First-principles data

We ran DFT-HSE06 on a selenium-vacancy complex in elemental silicon (charge -1, spin 1/2, about Cs symmetry, nucleus: Si with 4 Si at 2.36 Å, 4.08 Å from the atom with the most spin, mean of 2 alike) (remark: sensitive to the k-mesh; the isotropic part lacks core polarization) and found that its principal ²⁹Si hyperfine value (smallest in size) is -13.6 MHz, its principal ²⁹Si hyperfine value (middle in size) is -13.9 MHz and its principal ²⁹Si hyperfine value (largest in size) is -19.9 MHz. We ran DFT-HSE06 on C on Si's site in alpha-quartz SiO2 (P3221) (charge +1, spin 1/2, about C1 symmetry, nucleus: Si with 4 O at 1.60 to 1.66 Å, 1.66 Å from the atom with the most spin) (remark: the isotropic part lacks core polarization) and found that its principal ²⁹Si hyperfine value (smallest in size) is 37.0 MHz, its principal ²⁹Si hyperfine value (middle in size) is 39.5 MHz and its principal ²⁹Si hyperfine value (largest in size) is 40.0 MHz.